compound; case; theory; remark; log10 of the reactive sticking coefficient at 300 °C, neglecting site blocking by the layer
reaction Mo((CH3)3CN)2(N(CH3)2)2* → Mo((CH3)3CN)2(N(CH3)2)* + N(CH3)2* on Mo(110) precovered with 3.4 C2H5 per nm²; slab area 1.75 × 10⁻¹⁴ cm² per cell; harmonic transition-state theory on rev-vdW-DF2; "this method missed its lab check on clean surfaces' barriers; the barrier may be too high, as the path starts above the reactants' lowest state; may be too fast, as any rise to the separated fragments isn't counted"; 0.0